Computed values

- Al<sub>4</sub>GaAs<sub>3</sub>Sb<sub>2</sub> (R3m, rhombohedral): PET-OMAD-S (machine-learned potential) G<sub>VRH</sub> 32.31 GPa, Young's modulus E in the Hill approximation 81.91 GPa, elastic constant C<sub>11</sub> 106.1 GPa, elastic constant C<sub>12</sub> 36.59 GPa, elastic constant C<sub>13</sub> 31.96 GPa, elastic constant C<sub>33</sub> 115.8 GPa